compound & symmetry & system & method & remark & result \\
\hline
Si$_{2}$P$_{2}$O & Cmc2$_{1}$, no. 36 & biaxially strained by -2% in the (001) plane & PBE+D4 & - & directionally averaged hole effective mass (harmonic mean) 0.526 mₑ; E$_{strain}$ 6.541 meV per atom; average in-plane normal stress (+ tensile, − compressive) -3.008 GPa \\
MgSnN2 & I-42d & - & PET-OMAD-S+D3(BJ) (machine-learned potential) & - & frequency of the lowest Γ-point optical mode (negative values denote imaginary frequencies) 158.8 cm^-1 \\
SnPb2S3 & Immm & +4.5% biaxial strain in the (001) plane & LAK & - & theoretical band gap E$_{g}$ 0.6 eV \\
beta-manganese dioxide & - & [100], [001] shear strain component = +2.25% & PBEsol & - & total magnetic moment per atom 0.0 Bohr magnetons per atom \\
Ti$_{3}$SeS$_{2}$ & P$\bar{6}$m2, no. 187 & +1% axial strain along [0001] at fixed cross-section & GFN1-xTB (tight binding) & - & theoretical band gap E$_{g}$ 0.0 eV \\
BaCaTi$_{2}$O$_{6}$ & P4mm, no. 99 & +2% uniaxial strain parallel to [110] & PBE & - & mean atomic volume 13 Å³/atom \\
Ag5NiSn2 & Pmm2 & - & RPBE & - & formation energy from the elements 0.1 eV/atom \\
SrBaRu$_{2}$O$_{6}$ & Fm$\bar{3}$m, no. 225 & - & PBEsol+U & - & D(E) averaged from about 0.2 eV below to about 0.2 eV above E$_{F}$ 0.548 states/eV per atom; spin polarisation in the vicinity of the Fermi level 10.03 %; largest local spin magnetic moment μ$_{spin}$ 1.180 Bohr magnetons \\
Au2HgSiTe4 & I-42m & - & PBEsol & - & mean atomic volume 30 Å³/atom \\
B2 tin antimonide & - & - & SevenNet-0 (machine-learned potential) & - & energy relative to the P6/mmm phase 55.95 meV per atom \\
TiS2 & P-3m1 & on the lattice of SnS2 & vdW-DF-C09 & - & C$_{44}$ 9.65 GPa; polycrystalline Poisson's ratio ν (Hill average) -0.024 \\
Fe$_{4}$Ta$_{2}$O$_{9}$ & P$\bar{3}$c1, no. 165 & - & r2SCAN & - & total magnetic moment per atom 1.1 Bohr magnetons per atom \\
BC$_{2}$N & Pmm2, no. 25 & biaxially strained by -0.75% in the (100) plane & SevenNet-0+D3(BJ) (machine-learned potential) & - & mean atomic volume 6 Å³/atom \\
ZnMnTe$_{2}$ & Pmmm, no. 47 & - & HSE06 & - & largest local spin magnetic moment μ$_{spin}$ 4.357 Bohr magnetons \\
GeSi3 & P-4m2 & - & PET-MAD-S 1.6 (machine-learned potential) & - & compression modulus 83 GPa \\
In$_{5}$GaAs$_{6}$ & P$\bar{4}$m2, no. 115 & pressurized to 1 GPa & PBEsol & - & frequency of the lowest Γ-point optical mode (negative values denote imaginary frequencies) 40.13 cm^-1 \\
TiWSi4 & Amm2 & - & PBE & - & length of lattice vector a 3.895 Å; cell length b 3.382 Å; lattice parameter c 12.91 Å; density 6.719 g/cm³; ⟨d$_{NN}$⟩ 2.570 Å \\
Mg$_{4}$Zn$_{3}$O$_{7}$ & Cm, no. 8 & -3% uniaxial strain parallel to [001] & PBEsol & - & m$_{e}$* 0.28 mₑ \\
damiaoite (PtIn$_{2}$) & - & - & r2SCAN & - & D(E) averaged from about 0.2 eV below to about 0.2 eV above E$_{F}$ 0.364 states/eV per atom; average Fermi velocity 11.90 10⁵ m/s; G$_{Hill}$ 31.32 GPa; isotropic Young's modulus in the Voigt–Reuss–Hill (VRH) scheme 85.66 GPa; C$_{11}$ 145.9 GPa; C$_{12}$ 88.45 GPa \\
sodium bismuth titanate (NaBiTi$_{2}$O$_{6}$) & P4mm, no. 99 & - & MACE-MPA-0 (machine-learned potential) & - & energy relative to the R3 phase -3.44 meV per atom \\
Al4TeSe2S & - & sheet & PBEsol & doubtful & EA 3.9 eV \\
WMoS$_{2}$Se$_{2}$ & P$\bar{6}$m2, no. 187 & - & PET-OMAD-S+D3(BJ) (machine-learned potential) & - & compression modulus 78 GPa \\
SrAl$_{2}$TiO$_{6}$ & P4/mmm, no. 123 & in the unit cell of SrAl$_{2}$ZrO$_{6}$ & r2SCAN+rVV10 & - & m$_{e}$* 0.99 mₑ \\
InTe & Fm-3m & - & PBEsol & without LO-TO splitting & top zone-centre optical mode 89 cm^-1 \\